At the HSE06 level, the Ca_{Al}–Cl_{O} complex in alpha-Al2O3 (charge +1, spin 1/2, about C1 symmetry, nucleus: Al with 6 O at 1.85 to 1.97 Å, 1.87 Å from the atom with the most spin) (remark: the isotropic part lacks core polarization) shows a ²⁷Al isotropic hyperfine coupling constant of -12.1 MHz and an axial part b of the aluminum-27 hyperfine interaction (A∥ = A_iso + 2b) of 0.78 MHz.

At the DD-PBE0 on HSE06 geometries level, Mn_{Al} in wurtzite AlN (charge +1, spin 3/2, about Cs symmetry, nucleus: Al with 4 N at 1.87 to 1.93 Å, 3.15 Å from the atom with the most spin, mean of 2 alike) (remark: the isotropic part lacks core polarization) shows a ²⁷Al isotropic hyperfine coupling constant of 8.99 MHz and an axial part b of the aluminum-27 hyperfine interaction (A∥ = A_iso + 2b) of 0.93 MHz.